1. AlIn3O6 (R-3): DFT-LDA cell volume per atom 11.4 A^3/atom
2. Lu2ScAlO6 (R-3), R-3 order with 64% unlike pairs: DFT (PBEsol) density ρ 7.420 g/cm^3, average nearest-neighbour interatomic distance 1.990 Å, a 5.468 Å, c 26.85 Å